Computed values

the reaction dmbd* + O* → CH3C(CH)C(CH2)CH3* + OH* on Ru(10-15) (dmbd: 2,3-dimethylbutadiene) was studied in rev-vdW-DF2, where its C-H distance in the transition state (breaking bond) equals 1.43 Å, its H-O distance in the transition state (forming bond) equals 1.23 Å, its magnitude of the transition state's imaginary frequency (rigid slab) equals 1452 cm-1, its net Bader charge on the adsorbate in the transition state equals -1.26 e and its zero-point correction to the forward barrier equals -0.23 eV.

Within rev-vdW-DF2, cyclo[CH(O)CH2CHCHCHCH]* + * → cyclo[CCH2CH(O)CHCHCH]* + H* over Mo(110) is found to have a C-H distance in the transition state (breaking bond) of 1.60 Å, a magnitude of the transition state's imaginary frequency (rigid slab) of 1043 cm-1, a net Bader charge on the adsorbate in the transition state of -1.81 e and a zero-point correction to the forward barrier of -0.15 eV.

CHC(CF3)O* → CC(CF3)O* + H* on Rh(211) was studied in rev-vdW-DF2, where its C-H distance in the transition state (breaking bond) equals 1.49 Å, its magnitude of the transition state's imaginary frequency (rigid slab) equals 692 cm-1, its net Bader charge on the adsorbate in the transition state equals -0.80 e and its zero-point correction to the forward barrier equals -0.15 eV.